[HSE] Zn2Ni6C (111) [Fm-3m], 12.5-Å-thick slab: vacuum work function = 5.09 eV
[WC] Ga3V (100) [I4/mmm], 5.5-Å-thick slab (remark: doubtful: the cell may not be fully relaxed): vacuum work function = 4.49 eV
[MS1] Cr2Mn, (0001) film, about 12 Å thick ({111} on the underlying cubic axes): vacuum work function = 4.05 eV
[r²SCAN] Ag3Zn3Al [P63/m], (0001) surface, 11.1 Å film (remark: doubtful): vacuum work function = 4.60 eV
[DFT-LDA] Al3Pt2Sr2 (001) [C2/m], 6.5-Å-thick slab: vacuum work function = 3.34 eV
[DFT-LDA] NiPd, (001) surface slab, ~9 Å thick ({311} of the parent cubic lattice), outermost Pd replaced by Pt: vacuum work function = 5.76 eV
[vdW-DF-cx] AlZn2CaSi, (100) surface slab, t_film ≈ 12 Å, surface ∥ parent {100}_tet: vacuum work function = 3.65 eV
[r²SCAN] ReMoS4, neutral molybdenum-on-rhenium antisite (site 2 of 2) in a sheet, 36-site supercell (remark: doubtful: a missing or small moment may come from starting with too little spin, or none): vacuum work function = 4.58 eV
[HSE] PdRh2La2 (101) [P4/mbm], 3.4-Å-thick slab: vacuum work function = 2.57 eV
[r2SCAN+D3(BJ)] SnTiZr2Te8 [P2/m], atomically thin sheet, 1-layer-thick film: vacuum work function = 5.27 eV
[OFR2] MoBa2O4 (001) [I4/mmm], 20.2-Å-thick slab: vacuum work function = 1.26 eV
[HSE] CoIr (010) [Pnma], 8.4-Å-thick slab: vacuum work function = 4.98 eV